Calculated properties

When an O atom (bonded to 1 In, 1 Ga and 2 Zn; 2.60 Å from the defect) at interstitial H (charge +1; as a hydroxyl; nearest metals Zn at 2.5 Å, Ga at 2.5 Å, In at 2.6 Å, Zn at 2.6 Å and In at 2.9 Å) in InGaZnO$_4$ (amorphous) is calculated with LAK on r2SCAN geometries (remark: such values missed their lab check; a learned potential made the glass; includes a lasting rearrangement of the glass), the ¹⁷O C_Q is 1.97 MHz.